- hexagonal Sr<sub>2</sub>PdCuAs<sub>2</sub> [P-6m2, no. 187]: PBEsol volume 22 Å³ per atom